Computed values

NaPtNpO₆ in P3̄1c, trigonal
functional: DFT-r2SCAN
E_hull: 124 meV/atom
E_coh: 4.95 eV atom⁻¹
crystal density: 7.43 g/cc
heat of formation with spin-orbit effects included: -1.877 eV atom⁻¹

MgZrIn₂ in Cmmm, orthorhombic
functional: DFT-r2SCAN
real relative permittivity (n² − k²) at 633 nm: 2.9
imaginary part of the dielectric function at 633 nm: 22

CoNi₉Ge₂ in P4/mmm, tetragonal
functional: DFT-r2SCAN
shortest Co–Ni bond length: 2.47 Å
shortest Ni–Ni distance: 2.47 Å
shortest Ni–Ge bond length: 2.49 Å

CaTi₂N₃ in Immm, orthorhombic
functional: DFT-r2SCAN
⟨q_Bader⟩(Ca): 1.46 e
⟨q_Bader⟩(Ti): 1.89 e
⟨q_Bader⟩(N): -1.75 e

La₆IrIn₃ in Pnnm, orthorhombic
functional: DFT-r2SCAN
⟨q_Bader⟩(La): 1.13 e
⟨q_Bader⟩(Ir): -2.21 e
⟨q_Bader⟩(In): -1.52 e

C₈H₅ClN₄ in P1̄, triclinic
functional: r2SCAN+rVV10
⟨q_Bader⟩(C): 0.59 e
⟨q_Bader⟩(H): 0.11 e
⟨q_Bader⟩(N): -1.27 e
⟨q_Bader⟩(Cl): -0.20 e

carlfriesite (CaTe₃O₈)
functional: DFT-r2SCAN
G: 45.9 GPa
E-modulus: 112 GPa
Poisson's ratio: 0.22
crystal density: 5.65 g/cc
K: 58.6 GPa
A_U: 1.2
experimental value: density = 5.699 g/cm³ (carlfriesite, calculated from cell, X-ray)

Sr2CaUAs4 in P2/m
functional: r2SCAN+rVV10
plasma energy: 1.20 eV
square root of the mean-square Fermi velocity: 2.50 ×10⁵ m/s
ρ_0λ product: 89.6 ×10⁻¹⁶ Ω m²
min. plasma freq.: 0.70 eV
maximum plasma frequency: 1.61 eV
ρ × λ (best axis): 46.8 ×10⁻¹⁶ Ω m²

Mn₅Fe in C2/m, monoclinic
functional: DFT-r2SCAN
log-log slope of magnetic moment versus volume: 0.77
K: 89.7 GPa

Ba3CrSb2O9 in P-3m1
functional: r2SCAN+U
average Bader volume of Ba: 21.3 Å3
average Bader volume of Cr: 8.3 Å3
average Bader volume of Sb: 9.8 Å3
average Bader volume of O: 12.8 Å3

ordered Mg₀.₂₅Cd₀.₇₅S in P4̄3m, cubic
functional: r2SCAN+rVV10
electron density-of-states effective mass: 0.20 mₑ
N_c at 300 K: 2.2e+18 cm⁻³
energy distance from the lowest conduction band to the next: 1.79 eV
effective mass of holes: 1.0 mₑ
density-of-states mass m_d* for holes: 3.2 mₑ
N_V (300 K): 1.4e+20 cm⁻³

NiGa2 in Fm-3m
functional: DFT-r2SCAN
imaginary part of the dielectric constant due to interband transitions at 0.5 eV: 19
imaginary part of the dielectric constant due to interband transitions at 0.75 eV: 26
imaginary part of the dielectric constant due to interband transitions at 1 eV: 13
imaginary part of the dielectric constant due to interband transitions at 1.25 eV: 6.3
imaginary part of the dielectric constant due to interband transitions at 1.5 eV: 4.5
imaginary part of the dielectric constant due to interband transitions at 2 eV: 8.6